Relaxed structures from a DFT study of an adlayer of SiCl on Si/Ti-terminated Ti5Si3(0001)

They can include metastable forms and reference structures, such as a clean host or a free molecule. Learned potentials proposed many of the starting structures, and made any amorphous part.

A slab (Cl9Si45Ti54, net moment 1.1 μB), relaxed in rev-vdW-DF2 with the first 48 atoms held:
108
Lattice="12.894 0 0 -6.447 11.1665 0 0 0 25" pbc="T T F"
Si 6.447 0.807 6
Si 2.525 1.458 6
Si 10.369 1.458 6
Ti 0 1.858 6
Ti 4.838 2.793 6
Ti 8.056 2.793 6
Si 0 4.529 6
Si 3.922 5.18 6
Si 8.972 5.18 6
Ti 6.447 5.58 6
Ti -1.609 6.515 6
Ti 1.609 6.515 6
Si 6.447 8.251 6
Si -2.525 8.902 6
Si 2.525 8.902 6
Ti 0 9.303 6
Ti -4.838 10.237 6
Ti 4.838 10.237 6
Ti 4.298 0 7.276
Ti 8.596 0 7.276
Ti -2.149 3.722 7.276
Ti 2.149 3.722 7.276
Ti -4.298 7.444 7.276
Ti 4.298 7.444 7.276
Ti 1.609 0.929 8.552
Ti 11.285 0.929 8.552
Ti 6.447 1.864 8.552
Si 3.922 2.264 8.552
Si 8.972 2.264 8.552
Si 0 2.915 8.552
Ti 4.838 4.651 8.552
Ti 8.056 4.651 8.552
Ti 0 5.586 8.552
Si -2.525 5.987 8.552
Si 2.525 5.987 8.552
Si 6.447 6.637 8.552
Ti -1.609 8.373 8.552
Ti 1.609 8.373 8.552
Ti 6.447 9.308 8.552
Si -3.922 9.709 8.552
Si 3.922 9.709 8.552
Si 0 10.36 8.552
Ti 4.298 0 9.829
Ti 8.596 0 9.829
Ti -2.149 3.722 9.829
Ti 2.149 3.722 9.829
Ti -4.298 7.444 9.829
Ti 4.298 7.444 9.829
Ti 6.442 5.52 11.031
Ti 1.576 6.526 11.018
Si 2.527 1.435 11.091
Si 10.332 1.473 11.12
Ti -0.009 1.812 11.056
Ti 4.822 2.797 11.12
Ti 8.028 2.813 11.075
Si -0.006 4.486 11.082
Si 3.885 5.189 11.126
Si 8.998 5.198 11.068
Ti -1.578 6.531 11.067
Si -2.531 8.928 11.064
Ti 0.011 9.294 11.059
Ti -4.855 10.218 11.133
Ti 4.88 10.25 11.056
Si 6.439 0.789 11.168
Si 6.46 8.198 11.191
Si 2.55 8.928 11.196
Ti 2.153 3.664 12.411
Ti 4.298 7.407 12.423
Ti 4.279 0.023 12.549
Ti 8.572 0.053 12.541
Ti 10.698 3.746 12.479
Ti -4.224 7.443 12.471
Si 2.494 5.966 13.448
Ti -1.568 8.448 13.445
Si 3.871 9.694 13.443
Ti 1.549 0.939 13.549
Ti 11.315 0.863 13.512
Si -0.062 2.944 13.5
Ti 8.158 4.666 13.511
Ti -0.006 5.6 13.459
Si 6.529 6.625 13.461
Ti 6.478 1.924 13.648
Si 9.031 2.272 13.648
Ti 4.865 4.718 13.633
Si -0.001 10.4 13.637
Si 3.926 2.26 13.68
Si -2.478 5.975 13.675
Ti 1.532 8.343 13.728
Si -3.914 9.714 13.676
Ti 6.393 9.197 13.803
Si 4.442 7.519 14.857
Si 2.95 4.021 15.046
Cl -0.039 0.07 15.264
Si -0.663 7.102 15.333
Si 6.74 4 15.388
Si 0.663 4.25 15.443
Si -3.164 8.199 15.453
Si 8.409 6.186 15.703
Cl 2.565 8.213 16.03
Si 6.557 7.726 16.084
Cl 6.464 1.968 16.212
Si 5.183 5.568 16.153
Cl -3.155 9.465 17.128
Cl -0.073 3.372 17.17
Cl -0.488 7.073 17.396
Cl 9.187 5.37 17.489
Cl 4.176 5.338 17.96
Cl 6.307 8.543 17.985

A slab (Cl9Si45Ti54, net moment 1.1 μB), relaxed in rev-vdW-DF2 with the first 48 atoms held:
108
Lattice="12.894 0 0 -6.447 11.1665 0 0 0 25" pbc="T T F"
Si 6.447 0.807 6
Si 2.525 1.458 6
Si 10.369 1.458 6
Ti 0 1.858 6
Ti 4.838 2.793 6
Ti 8.056 2.793 6
Si 0 4.529 6
Si 3.922 5.18 6
Si 8.972 5.18 6
Ti 6.447 5.58 6
Ti -1.609 6.515 6
Ti 1.609 6.515 6
Si 6.447 8.251 6
Si -2.525 8.902 6
Si 2.525 8.902 6
Ti 0 9.303 6
Ti -4.838 10.237 6
Ti 4.838 10.237 6
Ti 4.298 0 7.276
Ti 8.596 0 7.276
Ti -2.149 3.722 7.276
Ti 2.149 3.722 7.276
Ti -4.298 7.444 7.276
Ti 4.298 7.444 7.276
Ti 1.609 0.929 8.552
Ti 11.285 0.929 8.552
Ti 6.447 1.864 8.552
Si 3.922 2.264 8.552
Si 8.972 2.264 8.552
Si 0 2.915 8.552
Ti 4.838 4.651 8.552
Ti 8.056 4.651 8.552
Ti 0 5.586 8.552
Si -2.525 5.987 8.552
Si 2.525 5.987 8.552
Si 6.447 6.637 8.552
Ti -1.609 8.373 8.552
Ti 1.609 8.373 8.552
Ti 6.447 9.308 8.552
Si -3.922 9.709 8.552
Si 3.922 9.709 8.552
Si 0 10.36 8.552
Ti 4.298 0 9.829
Ti 8.596 0 9.829
Ti -2.149 3.722 9.829
Ti 2.149 3.722 9.829
Ti -4.298 7.444 9.829
Ti 4.298 7.444 9.829
Ti -0.002 1.82 10.999
Ti 6.468 5.526 11.012
Ti -1.566 6.518 10.982
Si -2.535 8.913 11.031
Ti 0.021 9.273 11.044
Ti 4.9 10.247 11.039
Si 2.54 1.451 11.128
Si 10.338 1.466 11.108
Ti 4.84 2.784 11.073
Ti 8.017 2.813 11.088
Si 3.893 5.199 11.075
Ti 1.574 6.539 11.13
Ti -4.853 10.238 11.112
Si 6.455 0.762 11.186
Si 0.007 4.476 11.154
Si 9.027 5.196 11.155
Si 6.476 8.208 11.177
Si 2.575 8.924 11.214
Ti 8.636 0.025 12.545
Ti 2.176 3.706 12.463
Ti 10.751 3.684 12.48
Ti 4.347 7.432 12.485
Ti -4.245 7.454 12.497
Ti -2.168 11.119 12.517
Ti 5.006 4.504 13.347
Ti -1.447 8.352 13.312
Si -2.409 5.989 13.434
Si 6.49 6.493 13.411
Ti 11.322 0.933 13.549
Si 0.004 2.88 13.452
Si 2.59 5.99 13.547
Si 4.007 9.731 13.512
Ti 1.558 0.868 13.585
Si 3.938 2.213 13.586
Si 8.998 2.261 13.634
Si 0.028 10.373 13.601
Ti 6.467 1.869 13.672
Ti 8.215 4.644 13.712
Ti 0.088 5.532 13.682
Si -3.862 9.66 13.758
Ti 1.653 8.387 13.854
Ti 6.485 9.087 13.967
Si 2.683 3.956 14.951
Si 4.258 7.261 14.983
Si 8.56 6.91 15.074
Si 6.376 11.014 15.445
Si 6.406 3.962 15.472
Si -0.295 7.558 15.495
Si -2.559 8.312 15.675
Cl 11.147 1.105 16.076
Si 8.634 4.611 16.072
Si 4.418 5.145 16.055
Cl -0.31 5.349 16.093
Cl 1.588 1.096 16.157
Cl 6.373 1.83 16.174
Cl 2.682 8.515 16.165
Cl 6.902 7.866 16.306
Cl -2.795 9.562 17.323
Cl 9.056 4.778 18.076
Cl 4.153 5.181 18.12

A slab (Cl9Si45Ti54, net moment 1.1 μB), relaxed in rev-vdW-DF2 with the first 48 atoms held:
108
Lattice="12.894 0 0 -6.447 11.1665 0 0 0 25" pbc="T T F"
Si 6.447 0.807 6
Si 2.525 1.458 6
Si 10.369 1.458 6
Ti 0 1.858 6
Ti 4.838 2.793 6
Ti 8.056 2.793 6
Si 0 4.529 6
Si 3.922 5.18 6
Si 8.972 5.18 6
Ti 6.447 5.58 6
Ti -1.609 6.515 6
Ti 1.609 6.515 6
Si 6.447 8.251 6
Si -2.525 8.902 6
Si 2.525 8.902 6
Ti 0 9.303 6
Ti -4.838 10.237 6
Ti 4.838 10.237 6
Ti 4.298 0 7.276
Ti 8.596 0 7.276
Ti -2.149 3.722 7.276
Ti 2.149 3.722 7.276
Ti -4.298 7.444 7.276
Ti 4.298 7.444 7.276
Ti 1.609 0.929 8.552
Ti 11.285 0.929 8.552
Ti 6.447 1.864 8.552
Si 3.922 2.264 8.552
Si 8.972 2.264 8.552
Si 0 2.915 8.552
Ti 4.838 4.651 8.552
Ti 8.056 4.651 8.552
Ti 0 5.586 8.552
Si -2.525 5.987 8.552
Si 2.525 5.987 8.552
Si 6.447 6.637 8.552
Ti -1.609 8.373 8.552
Ti 1.609 8.373 8.552
Ti 6.447 9.308 8.552
Si -3.922 9.709 8.552
Si 3.922 9.709 8.552
Si 0 10.36 8.552
Ti 4.298 0 9.829
Ti 8.596 0 9.829
Ti -2.149 3.722 9.829
Ti 2.149 3.722 9.829
Ti -4.298 7.444 9.829
Ti 4.298 7.444 9.829
Ti 4.878 2.831 11.001
Ti 6.447 5.542 11.047
Ti -1.571 6.54 11.032
Ti 1.58 6.548 11.029
Si -2.527 8.921 11.049
Ti 4.866 10.235 11.029
Ti 0.016 1.834 11.094
Ti 8.059 2.812 11.066
Si 0.005 4.506 11.055
Si 3.885 5.189 11.1
Si 9.014 5.211 11.113
Si 6.46 8.206 11.096
Ti 0.009 9.29 11.06
Ti -4.846 10.238 11.141
Si 6.457 0.792 11.192
Si 2.569 1.475 11.214
Si 10.354 1.463 11.17
Si 2.546 8.937 11.199
Ti 4.293 7.413 12.385
Ti 8.588 0.036 12.545
Ti -2.12 3.725 12.489
Ti 2.122 3.73 12.479
Ti -4.241 7.518 12.498
Ti -2.15 11.12 12.527
Si 4.066 2.299 13.379
Ti -0.022 5.632 13.435
Ti -1.569 8.419 13.446
Ti 8.121 4.673 13.521
Si 2.457 6.004 13.52
Si 6.509 6.613 13.461
Ti 6.398 9.253 13.517
Si 3.897 9.667 13.46
Si 9.054 2.293 13.617
Si -0.036 2.872 13.646
Ti 4.792 4.74 13.617
Si -2.502 5.973 13.57
Si -0.002 10.416 13.635
Ti 11.326 0.807 13.67
Ti 6.556 1.972 13.74
Si -3.946 9.804 13.744
Ti 1.559 8.399 13.847
Ti 1.807 1.096 14.044
Si 4.585 7.305 14.854
Si 3.056 3.718 15.181
Si 6.459 4.285 15.408
Si 0.818 4.367 15.427
Si -0.725 7.053 15.366
Si -3.237 8.04 15.395
Si -6.231 10.865 15.391
Si 7.971 6.374 15.909
Si 6.37 8.242 16.066
Cl 2.168 8.531 16.055
Cl 11.201 0.631 16.156
Cl 2.889 1.683 16.221
Cl 6.525 2.103 16.193
Cl -3.283 9.332 17.078
Cl -0.016 3.619 17.187
Cl -0.682 7.004 17.426
Cl 8.603 5.732 17.823
Cl 5.891 8.706 18.037

A slab (Cl9Si45Ti54, net moment 1.1 μB), relaxed in rev-vdW-DF2 with the first 48 atoms held:
108
Lattice="12.894 0 0 -6.447 11.1665 0 0 0 25" pbc="T T F"
Si 6.447 0.807 6
Si 2.525 1.458 6
Si 10.369 1.458 6
Ti 0 1.858 6
Ti 4.838 2.793 6
Ti 8.056 2.793 6
Si 0 4.529 6
Si 3.922 5.18 6
Si 8.972 5.18 6
Ti 6.447 5.58 6
Ti -1.609 6.515 6
Ti 1.609 6.515 6
Si 6.447 8.251 6
Si -2.525 8.902 6
Si 2.525 8.902 6
Ti 0 9.303 6
Ti -4.838 10.237 6
Ti 4.838 10.237 6
Ti 4.298 0 7.276
Ti 8.596 0 7.276
Ti -2.149 3.722 7.276
Ti 2.149 3.722 7.276
Ti -4.298 7.444 7.276
Ti 4.298 7.444 7.276
Ti 1.609 0.929 8.552
Ti 11.285 0.929 8.552
Ti 6.447 1.864 8.552
Si 3.922 2.264 8.552
Si 8.972 2.264 8.552
Si 0 2.915 8.552
Ti 4.838 4.651 8.552
Ti 8.056 4.651 8.552
Ti 0 5.586 8.552
Si -2.525 5.987 8.552
Si 2.525 5.987 8.552
Si 6.447 6.637 8.552
Ti -1.609 8.373 8.552
Ti 1.609 8.373 8.552
Ti 6.447 9.308 8.552
Si -3.922 9.709 8.552
Si 3.922 9.709 8.552
Si 0 10.36 8.552
Ti 4.298 0 9.829
Ti 8.596 0 9.829
Ti -2.149 3.722 9.829
Ti 2.149 3.722 9.829
Ti -4.298 7.444 9.829
Ti 4.298 7.444 9.829
Ti 8.079 2.794 11.048
Ti 6.45 5.502 10.997
Ti 1.565 6.556 11.021
Ti 4.875 10.234 11.023
Si 6.46 0.81 11.109
Ti 0.021 1.864 11.112
Ti 4.871 2.843 11.056
Si 3.89 5.209 11.112
Si 9.016 5.173 11.126
Ti -1.609 6.551 11.052
Si 6.439 8.187 11.064
Si -2.568 8.947 11.08
Ti -0.016 9.285 11.125
Ti -4.914 10.27 11.055
Si 2.569 1.494 11.155
Si 10.363 1.461 11.2
Si -0.008 4.528 11.154
Si 2.546 8.925 11.178
Ti 8.579 7.443 12.39
Ti 4.355 0.035 12.506
Ti -2.098 3.71 12.543
Ti 2.159 3.801 12.469
Ti 4.305 7.428 12.458
Ti 2.114 11.143 12.531
Si 6.512 6.522 13.392
Si 4.025 2.33 13.517
Si -2.567 5.966 13.529
Si 2.378 6.082 13.491
Ti -1.748 8.372 13.516
Ti 6.429 9.219 13.485
Si 3.963 9.729 13.463
Si -3.944 9.782 13.463
Ti 6.542 1.91 13.593
Si 9.058 2.203 13.566
Si 0.027 2.929 13.637
Ti 8.062 4.523 13.573
Ti 11.409 0.872 13.68
Ti 1.699 0.962 13.705
Si -0.02 10.356 13.688
Ti 4.703 4.816 13.797
Ti -0.103 5.694 13.93
Ti 1.676 8.458 13.904
Si 2.19 3.074 14.919
Si -4.188 7.835 14.893
Si 4.8 7.29 15
Si 6.235 3.866 15.435
Si -6.168 10.826 15.439
Si -0.244 8.738 15.517
Si 2.614 0.148 15.98
Si 6.654 8.45 16.026
Cl 6.435 1.789 16.123
Cl 8.183 4.665 16.107
Cl -0.343 5.325 16.131
Cl 2.936 8.23 16.088
Si -2.539 9.235 16.11
Cl 11.398 0.738 16.232
Cl 2.727 4.068 16.652
Cl 2.705 0.916 17.927
Cl -2.603 8.362 18.021
Cl 6.546 8.363 18.088

A slab (Cl9Si45Ti54, net moment 1.1 μB), relaxed in rev-vdW-DF2 with the first 48 atoms held:
108
Lattice="12.894 0 0 -6.447 11.1665 0 0 0 25" pbc="T T F"
Si 6.447 0.807 6
Si 2.525 1.458 6
Si 10.369 1.458 6
Ti 0 1.858 6
Ti 4.838 2.793 6
Ti 8.056 2.793 6
Si 0 4.529 6
Si 3.922 5.18 6
Si 8.972 5.18 6
Ti 6.447 5.58 6
Ti -1.609 6.515 6
Ti 1.609 6.515 6
Si 6.447 8.251 6
Si -2.525 8.902 6
Si 2.525 8.902 6
Ti 0 9.303 6
Ti -4.838 10.237 6
Ti 4.838 10.237 6
Ti 4.298 0 7.276
Ti 8.596 0 7.276
Ti -2.149 3.722 7.276
Ti 2.149 3.722 7.276
Ti -4.298 7.444 7.276
Ti 4.298 7.444 7.276
Ti 1.609 0.929 8.552
Ti 11.285 0.929 8.552
Ti 6.447 1.864 8.552
Si 3.922 2.264 8.552
Si 8.972 2.264 8.552
Si 0 2.915 8.552
Ti 4.838 4.651 8.552
Ti 8.056 4.651 8.552
Ti 0 5.586 8.552
Si -2.525 5.987 8.552
Si 2.525 5.987 8.552
Si 6.447 6.637 8.552
Ti -1.609 8.373 8.552
Ti 1.609 8.373 8.552
Ti 6.447 9.308 8.552
Si -3.922 9.709 8.552
Si 3.922 9.709 8.552
Si 0 10.36 8.552
Ti 4.298 0 9.829
Ti 8.596 0 9.829
Ti -2.149 3.722 9.829
Ti 2.149 3.722 9.829
Ti -4.298 7.444 9.829
Ti 4.298 7.444 9.829
Ti 4.889 2.841 11.002
Ti 6.454 5.548 11.026
Ti -1.565 6.525 10.974
Si -2.545 8.927 11.001
Ti 0.011 9.273 11.019
Ti 4.874 10.222 11.011
Si 6.469 0.799 11.143
Si 10.375 1.448 11.104
Ti 0.039 1.79 11.099
Si 3.881 5.209 11.108
Ti 1.55 6.545 11.075
Si 6.471 8.205 11.072
Ti -4.844 10.287 11.06
Si 2.605 1.491 11.224
Ti 8.043 2.82 11.205
Si -0.004 4.46 11.2
Si 9.021 5.203 11.216
Si 2.548 8.931 11.198
Ti 8.6 0.091 12.54
Ti 2.175 3.733 12.525
Ti 4.292 7.448 12.456
Ti -4.232 7.52 12.502
Ti -2.048 11.135 12.5
Ti 10.702 3.591 12.554
Ti -1.479 8.199 13.234
Ti 6.468 9.515 13.336
Si 4.036 2.337 13.428
Si -2.463 5.929 13.387
Si 6.495 6.712 13.391
Si 3.961 9.774 13.423
Si 2.493 5.978 13.546
Si -3.919 9.809 13.515
Si 0.087 10.142 13.534
Ti 11.339 0.926 13.645
Si 0.03 2.929 13.616
Ti 4.89 4.751 13.567
Ti 0.009 5.606 13.723
Ti 8.116 4.828 13.769
Ti 1.769 1.064 13.87
Ti 6.437 1.572 13.864
Si 8.948 2.285 13.885
Ti 1.769 8.349 13.897
Si 4.768 7.842 14.86
Si -2.199 10.892 14.985
Si -4.241 7.766 15.073
Si 6.34 3.675 15.272
Si -0.169 7.772 15.404
Si -6.237 11.05 15.414
Cl 11.18 0.769 16.14
Cl 8.687 5.635 16.117
Si 6.655 8.722 16.064
Si -2.237 8.782 16.081
Cl 3.05 1.198 16.203
Si 8.082 2.443 16.186
Cl 4.663 4.694 16.212
Cl -0.224 5.593 16.168
Cl 2.944 8.25 16.168
Cl 6.839 0.532 16.267
Cl 6.341 8.504 18.105
Cl -2.429 8.783 18.155

A slab (Cl10Si46Ti54, net moment 1.1 μB), relaxed in rev-vdW-DF2 with the first 48 atoms held:
110
Lattice="12.894 0 0 -6.447 11.1665 0 0 0 25" pbc="T T F"
Si 6.447 0.807 6
Si 2.525 1.458 6
Si 10.369 1.458 6
Ti 0 1.858 6
Ti 4.838 2.793 6
Ti 8.056 2.793 6
Si 0 4.529 6
Si 3.922 5.18 6
Si 8.972 5.18 6
Ti 6.447 5.58 6
Ti -1.609 6.515 6
Ti 1.609 6.515 6
Si 6.447 8.251 6
Si -2.525 8.902 6
Si 2.525 8.902 6
Ti 0 9.303 6
Ti -4.838 10.237 6
Ti 4.838 10.237 6
Ti 4.298 0 7.276
Ti 8.596 0 7.276
Ti -2.149 3.722 7.276
Ti 2.149 3.722 7.276
Ti -4.298 7.444 7.276
Ti 4.298 7.444 7.276
Ti 1.609 0.929 8.552
Ti 11.285 0.929 8.552
Ti 6.447 1.864 8.552
Si 3.922 2.264 8.552
Si 8.972 2.264 8.552
Si 0 2.915 8.552
Ti 4.838 4.651 8.552
Ti 8.056 4.651 8.552
Ti 0 5.586 8.552
Si -2.525 5.987 8.552
Si 2.525 5.987 8.552
Si 6.447 6.637 8.552
Ti -1.609 8.373 8.552
Ti 1.609 8.373 8.552
Ti 6.447 9.308 8.552
Si -3.922 9.709 8.552
Si 3.922 9.709 8.552
Si 0 10.36 8.552
Ti 4.298 0 9.829
Ti 8.596 0 9.829
Ti -2.149 3.722 9.829
Ti 2.149 3.722 9.829
Ti -4.298 7.444 9.829
Ti 4.298 7.444 9.829
Ti 4.857 2.833 10.994
Ti 6.45 5.532 11.03
Ti -1.565 6.536 11.03
Ti 1.576 6.552 11.003
Si -2.519 8.915 11.04
Ti 4.881 10.251 11.005
Ti 0.012 1.841 11.097
Ti 8.047 2.819 11.061
Si 0.008 4.503 11.056
Si 3.88 5.201 11.095
Si 9.016 5.213 11.127
Si 6.452 8.207 11.072
Ti 0.021 9.291 11.072
Si 6.439 0.799 11.165
Si 2.555 1.466 11.195
Si 10.346 1.476 11.216
Si 2.56 8.941 11.204
Ti -4.848 10.224 11.16
Ti 4.31 7.411 12.431
Ti 8.533 0.046 12.526
Ti 2.149 3.72 12.488
Ti -2.117 3.757 12.494
Ti -4.253 7.535 12.492
Ti -2.177 11.09 12.534
Si 4.073 2.265 13.374
Ti -0.025 5.677 13.409
Si 2.469 6.01 13.449
Ti -1.569 8.434 13.436
Si 3.854 9.723 13.399
Si 6.525 6.561 13.478
Ti 6.281 9.138 13.534
Si 9.057 2.289 13.569
Ti 4.821 4.679 13.552
Ti 8.165 4.68 13.577
Si -2.508 6 13.588
Ti 6.55 1.954 13.686
Si -0.031 2.905 13.661
Ti 1.579 8.387 13.75
Si -0.016 10.404 13.67
Si -4.019 9.793 13.795
Ti 11.345 0.822 13.904
Ti 1.788 1.109 13.967
Si 4.509 7.379 14.927
Si 2.897 3.742 15.086
Si -0.658 7.101 15.344
Si 6.663 4.109 15.442
Si -5.853 10.6 15.364
Si 0.719 4.473 15.459
Si -3.108 8.124 15.451
Si 8.142 6.424 15.839
Cl 2.589 8.27 16.02
Cl 10.787 0.931 16.083
Si 4.712 5.23 16.106
Si 6.491 8.215 16.086
Cl 2.845 1.793 16.206
Cl 6.461 1.97 16.174
Cl -0.093 3.73 17.218
Cl -3.122 9.375 17.159
Cl -0.441 7.176 17.4
Cl 8.781 5.686 17.723
Cl 5.871 8.622 18.034
Cl 4.058 5.189 18.06

A slab (Cl10Si46Ti54, net moment 1 μB), relaxed in rev-vdW-DF2 with the first 48 atoms held:
110
Lattice="12.894 0 0 -6.447 11.1665 0 0 0 25" pbc="T T F"
Si 6.447 0.807 6
Si 2.525 1.458 6
Si 10.369 1.458 6
Ti 0 1.858 6
Ti 4.838 2.793 6
Ti 8.056 2.793 6
Si 0 4.529 6
Si 3.922 5.18 6
Si 8.972 5.18 6
Ti 6.447 5.58 6
Ti -1.609 6.515 6
Ti 1.609 6.515 6
Si 6.447 8.251 6
Si -2.525 8.902 6
Si 2.525 8.902 6
Ti 0 9.303 6
Ti -4.838 10.237 6
Ti 4.838 10.237 6
Ti 4.298 0 7.276
Ti 8.596 0 7.276
Ti -2.149 3.722 7.276
Ti 2.149 3.722 7.276
Ti -4.298 7.444 7.276
Ti 4.298 7.444 7.276
Ti 1.609 0.929 8.552
Ti 11.285 0.929 8.552
Ti 6.447 1.864 8.552
Si 3.922 2.264 8.552
Si 8.972 2.264 8.552
Si 0 2.915 8.552
Ti 4.838 4.651 8.552
Ti 8.056 4.651 8.552
Ti 0 5.586 8.552
Si -2.525 5.987 8.552
Si 2.525 5.987 8.552
Si 6.447 6.637 8.552
Ti -1.609 8.373 8.552
Ti 1.609 8.373 8.552
Ti 6.447 9.308 8.552
Si -3.922 9.709 8.552
Si 3.922 9.709 8.552
Si 0 10.36 8.552
Ti 4.298 0 9.829
Ti 8.596 0 9.829
Ti -2.149 3.722 9.829
Ti 2.149 3.722 9.829
Ti -4.298 7.444 9.829
Ti 4.298 7.444 9.829
Ti 4.863 2.831 10.996
Ti -1.577 6.535 11.011
Ti 1.582 6.557 11.034
Si 6.463 8.217 11.043
Si -2.529 8.92 11.039
Ti 0.027 9.284 11.037
Ti 4.879 10.261 10.996
Si 6.457 0.792 11.135
Si 10.355 1.488 11.149
Ti 0.022 1.817 11.105
Ti 8.043 2.825 11.088
Si 0.005 4.499 11.065
Si 3.881 5.212 11.121
Ti 6.442 5.536 11.069
Ti -4.838 10.256 11.103
Si 2.575 1.476 11.218
Si 9.002 5.214 11.196
Si 2.582 8.947 11.233
Ti 8.597 0.085 12.51
Ti -2.139 3.742 12.504
Ti 2.136 3.727 12.484
Ti 4.352 7.438 12.498
Ti -4.283 7.522 12.536
Ti -2.094 11.09 12.512
Ti 6.417 9.41 13.348
Si 4.014 2.225 13.351
Ti 0.007 5.677 13.412
Ti -1.426 8.413 13.36
Si 3.911 9.738 13.411
Ti 4.852 4.589 13.541
Si 2.521 6 13.49
Si -2.451 6.055 13.508
Si 6.505 6.535 13.51
Ti 6.5 1.912 13.606
Si 9.012 2.316 13.64
Si -0.033 2.92 13.636
Si 0.068 10.393 13.62
Ti 11.299 0.888 13.661
Si -3.961 9.804 13.686
Ti 8.242 4.728 13.864
Ti 1.678 8.413 13.903
Ti 1.719 1.052 13.982
Si 4.635 7.179 15.01
Si 2.849 3.691 15.068
Si 8.288 7.625 15.152
Si -0.636 7.104 15.329
Si 6.535 3.829 15.455
Si 0.692 4.445 15.461
Si -2.643 8.878 15.546
Si 6.552 10.9 15.461
Cl 11.057 0.72 16.101
Cl 6.333 1.704 16.086
Si 4.636 5.013 16.148
Si 6.323 8.572 16.117
Cl 2.104 8.672 16.136
Cl 2.759 1.718 16.181
Cl 8.834 5.654 16.246
Cl -0.127 3.66 17.206
Cl -2.32 10.014 17.245
Cl -0.691 7.004 17.398
Cl 3.997 5.018 18.115
Cl 6.141 8.456 18.183

A slab (Cl10Si46Ti54, net moment 1 μB), relaxed in rev-vdW-DF2 with the first 48 atoms held:
110
Lattice="12.894 0 0 -6.447 11.1665 0 0 0 25" pbc="T T F"
Si 6.447 0.807 6
Si 2.525 1.458 6
Si 10.369 1.458 6
Ti 0 1.858 6
Ti 4.838 2.793 6
Ti 8.056 2.793 6
Si 0 4.529 6
Si 3.922 5.18 6
Si 8.972 5.18 6
Ti 6.447 5.58 6
Ti -1.609 6.515 6
Ti 1.609 6.515 6
Si 6.447 8.251 6
Si -2.525 8.902 6
Si 2.525 8.902 6
Ti 0 9.303 6
Ti -4.838 10.237 6
Ti 4.838 10.237 6
Ti 4.298 0 7.276
Ti 8.596 0 7.276
Ti -2.149 3.722 7.276
Ti 2.149 3.722 7.276
Ti -4.298 7.444 7.276
Ti 4.298 7.444 7.276
Ti 1.609 0.929 8.552
Ti 11.285 0.929 8.552
Ti 6.447 1.864 8.552
Si 3.922 2.264 8.552
Si 8.972 2.264 8.552
Si 0 2.915 8.552
Ti 4.838 4.651 8.552
Ti 8.056 4.651 8.552
Ti 0 5.586 8.552
Si -2.525 5.987 8.552
Si 2.525 5.987 8.552
Si 6.447 6.637 8.552
Ti -1.609 8.373 8.552
Ti 1.609 8.373 8.552
Ti 6.447 9.308 8.552
Si -3.922 9.709 8.552
Si 3.922 9.709 8.552
Si 0 10.36 8.552
Ti 4.298 0 9.829
Ti 8.596 0 9.829
Ti -2.149 3.722 9.829
Ti 2.149 3.722 9.829
Ti -4.298 7.444 9.829
Ti 4.298 7.444 9.829
Ti 4.839 2.819 11.018
Ti -1.535 6.53 11.02
Ti 1.568 6.559 11.001
Si 6.464 8.22 11.049
Ti 4.882 10.259 10.998
Ti -0.009 1.816 11.071
Ti 8.037 2.832 11.092
Si 0.01 4.49 11.081
Si 3.888 5.21 11.07
Ti 6.469 5.533 11.057
Si -2.508 8.916 11.059
Ti 0.023 9.304 11.079
Si 6.437 0.802 11.168
Si 2.549 1.456 11.213
Si 10.333 1.473 11.175
Si 9.035 5.212 11.172
Si 2.567 8.943 11.207
Ti -4.84 10.222 11.155
Ti 4.376 7.44 12.409
Ti 8.549 0.05 12.54
Ti -2.11 3.714 12.513
Ti 2.156 3.73 12.46
Ti -4.273 7.534 12.482
Ti -2.153 11.114 12.555
Si 2.575 6.074 13.344
Ti 4.877 4.654 13.449
Si -2.456 6.065 13.422
Si 3.878 9.718 13.384
Si 4.001 2.284 13.452
Ti 0.171 5.546 13.54
Si 6.537 6.567 13.522
Ti -1.563 8.442 13.484
Ti 6.34 9.207 13.485
Si 9.009 2.277 13.598
Si 0.038 2.828 13.574
Ti 11.364 0.817 13.71
Ti 6.487 1.943 13.699
Ti 8.212 4.722 13.739
Si 0.006 10.389 13.68
Ti 1.602 8.374 13.791
Si -3.963 9.761 13.785
Ti 1.732 1.018 13.961
Si -1.539 4.32 14.92
Si 4.475 7.381 14.925
Si 2.397 4.194 14.956
Si 6.462 4.106 15.409
Si -0.682 7.017 15.38
Si -6.168 10.767 15.417
Si -3.134 8.114 15.513
Si 7.986 6.542 15.93
Si 4.332 5.199 16.023
Cl 2.503 8.422 16.028
Cl 2.188 2.173 16.139
Si 6.371 8.355 16.1
Cl 11.215 0.568 16.155
Cl 6.324 1.999 16.2
Cl -2.099 3.837 16.832
Cl -3.078 9.418 17.168
Cl -0.467 6.971 17.438
Cl 8.264 5.946 17.944
Cl 4.165 5.159 18.079
Cl 5.729 8.691 18.052
